Calculated properties

With PBE0-D3(BJ), we obtain for gaseous RuF (remark: spin-orbit coupling is treated only roughly) a r(Ru-F) between the central atom and the ligand of 1.903 angstrom, a q_IAO of the central Ru of 0.62 e and a central-atom Ru charge from Bader charge analysis of 0.67 e. Calculations on the band of the symmetric C-H stretch of CH3 bonded to Si (2 modes per cell) at the reacting site after the step O-H* + SiMe2(NMe2)2 → O-SiMe2(NMe2)* + HNMe2 on Q³ α-cristobalite SiO₂(101) surface (4.9 SiOH nm⁻²) (1.6 nm² per periodic cell) with GGA-PBEsol (remark: the product may have lower forms) yield an average length of the stretching bonds of 1.104 angstrom. With r2SCAN ΔSCF on r2SCAN+rVV10 geometries, we obtain for a Hf atom (in Cl3Hf; bonded to 3 Cl, and to 2 O of the surface) of the adsorbed product of the step O-H* + HfCl4 → O-HfCl3* + HCl on hydroxylated rutile SnO2(110), with 4.7 terminal OH and 4.7 bridging OH per nm² (coverage 0.78 × 10¹⁴ cm⁻²) (remark: not checked against measurements; the product may have lower forms; less sure for a transition metal in a compound) a ΔBE(Hf 4f7/2) vs. gas-phase HfCl₄ (reference Hf bonded to 4 Cl) of -2.28 eV, a Hf 4f7/2 CLS in the initial-state approximation, relative to Hf bonded to 4 Cl in an isolated HfCl₄ molecule of -1.31 eV and a screening term in ΔEB(Hf 4f7/2) relative to Hf bound to 4 Cl in HfCl₄(g) of -0.97 eV. Calculations on the reaction TaI₅* + AlH₃* → AlH₃I* + TaI₄* on the Al-terminated Al₃Ta(110) surface with optB88-vdW//rev-vdW-DF2 (remark: this method puts whole depositions too far uphill) yield a reaction energy with each species adsorbed separately of -1.17 eV. With rev-vdW-DF2, we obtain for the elementary step CH₂OH* + * → CHOH* + H* on Mo₃Si(110) with Si termination a d(C–H) at the transition state for the bond being cleaved of 1.76 angstrom, a magnitude of the TS imaginary frequency with the slab atoms held fixed of 786 cm-1, a net Bader charge of the adsorbate at the transition state of -0.84 e and a ZPE correction to the forward barrier of -0.18 eV. Calculations on antisite disorder in RuAl (ruthenium aluminide) [Pm3̄m, cubic] (chemical long-range order 0.75 on a scale from 0 for random to 1 for ordered) with GGA-PBEsol yield a closest Al···Al contact of 2.57 angstrom, a shortest Al–Ru distance of 2.44 angstrom and a closest Ru···Ru contact of 2.44 angstrom. Calculations on the gas-phase protolysis NbF5 + H2O2 → Nb(OOH)F4 + HF with ωB97X-D3(BJ) yield a length of the first reactant's niobium–fluorine bond undergoing reaction of 1.87 angstrom, a Mayer's bond order for the reacting niobium-fluorine bond in the first-listed reactant of 0.93, a q_Hirshfeld(Nb) in the first reactant of 1.16 e, a reacting H-O bond distance in reactant 2 of 0.97 angstrom and a MBO of the reacting H–O bond in reactant 2 of 0.98. With r2SCAN + Boltzmann transport, we obtain for atomically smooth, adsorbate-free Al-terminated Al₃Ir(0001) in the P63/mmc structure (cut with its top layer 1.32 Å above the next (Al/Ir) layer, primitive surface cell) (remark: this method missed its lab check on pure metals) a diffuse scattering fraction 1 - p (0 for specular scattering) of 0.002, a (ρ_film − ρ0)·t/2 for a thick film with two identical surfaces of 0.17 μΩ cm nm, a drift-momentum loss fraction 1 − p on electron scattering, as calculated before relaxation (specular = 0) of 0.003 and a Δρ·d per surface, thick-film limit, p = 0 of 79.05 μΩ cm nm. With RPBE//rev-vdW-DF2, we obtain for the reaction TiCpCl3* → TiCpCl2* + Cl* on Si-terminated C54-TiSi2(111) precovered with 18.4 Si per nm² (1.36 nm² cell) (remark: the surface itself rearranges; the layer rearranges into a lower form than its reference; an adsorbed state may be short-lived; the layer is metastable; only an estimate, as no saddle converged; a reactant or product has no intact minimum) an ETS − E(separately adsorbed products) of 1.15 eV. Calculations on the surface reaction CH₃CCHN(CH₃)CH₃_ads → CH₃CCN(CH₃)CH₃_ads + H_ads on NiAl(110), Al/Ni termination with harmonic transition-state theory on RPBE//rev-vdW-DF2 yield a log₁₀ of the forward rate constant kf (s⁻¹) at 200 °C of 7.3, a log₁₀ of the forward rate constant kf (s⁻¹) at 300 °C of 8.4, a log₁₀ of the forward rate constant kf (s⁻¹) at 400 °C of 9.2 and a log10 of the backward rate constant in site⁻¹ s⁻¹ at 300 °C and unit coverages of 6.5. With DFT-LDA, we obtain for layered hexagonal (held flat) GaN with Ca on 4.17% of the cation sites and Nb on 2.08% of the cation sites (stress-free, one quasi-random Ga45Ca2NbN48 cell) (remark: not checked against measurements) a total energy difference with respect to the wurtzite phase of 415.2 meV per formula unit. With optB88-vdW//rev-vdW-DF2, we obtain for ZnF* + H* → Zn* + HF* on the Ru(0001) surface (remark: the same calculation in rev-vdW-DF2 missed its lab check; the saddle is only one stage's, and another may be higher; DFT didn't follow the whole path) an E_act vs. separately adsorbed reactants of 1.06 eV. With TASK, we obtain for a vacant O site near the interface of SiO₂ on 4H-SiC (0001) and (000-1) (2.6 Å inside the amorphous SiO₂ layer from interface 1, which it forms with the Si face ((0001)) of 4H-SiC, at a site with 2 bonds to Si) (remark: one site in one model; the carrier is trapped on other atoms nearby; not converged with the cell's size; the same calculation in HSE06 missed its lab check) a spacing of the (q/q−1) and (q+1/q) charge transition levels, U_eff = ε(q/q−1) − ε(q+1/q), at q = +1 of -0.96 eV. Calculations on the reaction SiF* → F* + Si* on Mo/Si-terminated tetragonal MoSi2(110) with r2SCAN+rVV10//rev-vdW-DF2 (remark: the same calculation in rev-vdW-DF2 missed its lab check) yield a transition-state energy relative to the adsorbed reactant of 0.89 eV. With r2SCAN+rVV10, we obtain for the reaction [C2H5O]* + HfCl4 → Cl* + [C2H5O]HfCl3 at a full inhibitor layer of ethanol (bound by EtOH → C2H5O* + ½ H2; 6.7 per nm²), less one molecule per cell, on TiN (100), bare (in-plane cell area 1.78 nm²) (remark: not checked against measurements; from a constrained structure, not a true saddle; the constraint may raise the top; the products lie above the transition state) an ETS relative to the separated reactants of -0.37 eV. Calculations on Cr at the Ga position in monoclinic gallium oxide (charge +2, spin 1/2, on the Ga site with 4 O at a mean 1.84 Å, about Cs symmetry, nucleus: Cr with 4 O at 1.67 to 1.71 Å, part of the defect and with the most spin) with DD-PBE0 on HSE06 geometries yield an integrated spin magnetization in the atom's Voronoi volume of 1.001 electrons. With scalar-relativistic LDA, we obtain for the isolated neutral Al–Al diatomic system (lowest-energy state found, zero impact parameter, as a function of c.m. collision energy) (remark: not checked against measurements) a minimum internuclear distance at a collision energy of 1 eV of 1.814 angstrom, a minimum internuclear distance at a collision energy of 3 eV of 1.690 angstrom, a minimum internuclear distance at a collision energy of 10 eV of 1.443 angstrom, a minimum internuclear distance at a collision energy of 30 eV of 1.121 angstrom, a minimum internuclear distance at a collision energy of 100 eV of 0.808 angstrom and a minimum internuclear distance at a collision energy of 300 eV of 0.592 angstrom. Calculations on the surface vacancy V_Al on L1_2-structured Al₃Zr(111) with a mixed Al–Zr top layer (ideal bulk termination) with GGA-PBEsol (remark: not checked against measurements) yield a 300 °C effective formation energy referred to the bulk crystal at stoichiometry of 1.77 eV. Calculations on GeH4 adsorbed on amorphous Si2N2O with 1.7 NH2, 3.4 OH and 3.4 NH per nm² (1.18 nm² cell, gas at 10 Pa) with transition-state theory on optB88-vdW//r2SCAN+rVV10 (remark: not checked against measurements; one patch of a glass that a learned potential made; the slab has a lower form) yield a log10 of the equilibrium fractional coverage by the intact molecule at 250 °C, ignoring reactions of -7.7. With RPBE on r2SCAN+rVV10 geometries, we obtain for a shorted FeCAP made of (001)-oriented Pca21 Hf₀.₅Zr₀.₅O₂ and (111)-oriented, titanium-terminated TiN electrodes (8 cation planes thick, ordered alloy, at -2% biaxial strain, rock-salt TiN strained to fit the film, abrupt single-domain model, polarization counted from cubic fluorite) (remark: not checked against measurements) an out-of-plane internal field E_int in the film (positive if parallel to the polarization) of -2.0 MV/cm. Calculations on an antiparallel bilayer of PtSe2 on SnS2 midway between AbC AcB and AbC BaC stacking (registry given bottom first, anions in caps, strained to a shared lattice constant a) with optB86b-vdW (remark: not checked against measurements) yield a dipole potential step (upper vacuum relative to lower vacuum) of 13.0 mV. Calculations on the reaction SnCl2(g) → SnCl2* (addition to dangling bonds; the Sn atom bridges the two sites) at the two atoms of one dimer (bare Si and bare Si) on otherwise H-covered Si(001)-2×1 (2.36 nm² cell) with r2SCAN+rVV10 (remark: not checked against measurements) yield a relative energy of the product (non-interacting reactants taken as zero) of -1.57 eV. With harmonic transition-state theory on rev-vdW-DF2, we obtain for chlorine transfer from adsorbed SiCl₃N(C(CH₃)(NCH₃))(CH₃) to the Ni/Si-terminated NiSi(111) surface leaving adsorbed SiCl₂N(C(CH₃)(NCH₃))(CH₃) (remark: this method missed its lab check on barriers; a lower, chelated state may have been missed) a log₁₀ of the forward rate constant kf (s⁻¹) at 200 °C of 5.0, a log₁₀ of the forward rate constant kf (s⁻¹) at 300 °C of 6.5 and a log₁₀ of the forward rate constant kf (s⁻¹) at 400 °C of 7.6. With r²SCAN, we obtain for Ru at the Ga position in ordered Ga₀.₁₂₅Al₀.₈₇₅N [Cm, monoclinic] (atomically ordered alloy) a Ru–N nearest-neighbour bond length for charge 0 of 2.03 angstrom, a ruthenium displacement from the lattice site in the 0 charge state of 0.23 angstrom, a Ru–N nearest-neighbour bond length for charge -2 of 2.13 angstrom and a ruthenium displacement from the lattice site in the -2 charge state of 0.28 angstrom. Calculations on the gas-phase dissociative ionization e⁻ + HfCl2(NEt2) → HfCl(NEt2)⁺ (rearranged) + Cl + 2 e⁻ with ωB97M-V//ωB97X-D3(BJ) (remark: not checked against measurements) yield an Eth (thermochemical, 0 K) of 11.30 eV. Calculations on splitting of chemisorbed C₂H₅ into adsorbed CH₃CH and a hydrogen adatom on Al-terminated θ-CuAl₂(001) with r2SCAN+rVV10//rev-vdW-DF2 (remark: the same calculation in rev-vdW-DF2 missed its lab check) yield a transition-state energy relative to the adsorbed reactant of 1.41 eV. Calculations on a two-atom system of uncharged S and I in free space (lowest electronic state found, unrestricted calculation) with scalar-relativistic CCSD(T) (remark: unlike r2SCAN's) yield a number of unpaired electrons (nα − nβ) at r = 0.9 Å of 1. Calculations on Ga-doped wurtzite ZnO with Ga on 8.33% of cation sites and charge-compensating vacancies on 4.17% of cation sites (stress-free, Zn₄₂Ga₄O₄₈ SQS supercell, one configuration, monodomain) with r2SCAN+rVV10 (remark: not checked against measurements) yield a C11 of 191 GPa, a C12 of 117 GPa, a C13 of 102 GPa, a C33 of 196 GPa and a C44 of 36 GPa. With a collision-limit estimate on ωB97M-V//PBE0-D3(BJ), we obtain for the gas-phase reaction P(NMe2)3 → P(NMe2)2 + NMe2 (remark: not checked against measurements) a maximum possible log10 k∞ at 200 °C, k∞ in s⁻¹ of -11.4, a maximum possible log10 k∞ at 300 °C, k∞ in s⁻¹ of -5.8 and a maximum possible log10 k∞ at 400 °C, k∞ in s⁻¹ of -1.9. Calculations on a Si dangling bond (backed by three Si, a centre of the Pb family) with B in place of the Si near the interface of SiO₂ layer on Si(001) (model no. 3) (0.9 Å on the silicon side of interface no. 1) with HSE (remark: one site in one model) yield a net spin polarization N↑ − N↓ in charge state -1 of 1 μB, a length of the shortest bond formed by the B atom, with Si, charge state -1 of 1.947 angstrom, an intrinsic atomic orbital charge, B atom, q = -1 of -0.82 e and a largest atomic Hirshfeld spin population, on B, charge state -1 of 0.44 μB. With transition-state theory on HSE06-D3(BJ)//r2SCAN+rVV10, we obtain for the reaction [C4H9O3P]H* + HfCl4 → [C4H9O3P]HfCl3* + HCl at a full inhibitor layer of butylphosphonic acid (bound by BuPO3H2 + OH* → PC4H10O3* + H2O; 5.6 per nm²) on Cu₂O(100) model of the Cu native oxide, with 5.6 bridging OH sites per nm² (cell footprint 1.43 nm², gas pressure set to 10 Pa) (remark: not checked against measurements; from a constrained structure, not a true saddle; with estimated vibrations) an Arrhenius activation energy of the reaction from the adsorbed state at 250 °C of 4.38 eV, a log10 of the rate constant from the adsorbed state in s⁻¹ at 250 °C of -29.7 and a log10 of the reaction probability at 250 °C of -43.6. With LC-ωPBE-D3(BJ)/SMD//B3LYP-D4, we obtain for the aqueous cleavage of the Si-O bond of Si(NH2)(OH)2-OSiH3 (a cluster model of silicon oxynitride) by HF2⁻ (3 further explicit waters, etchant at 1 mol/L, a second alternative to the lowest path found, associative path) (remark: this method missed its lab check) a ΔG‡(25 °C, largest rise from reactants or any earlier minimum) of 77.2 kJ/mol.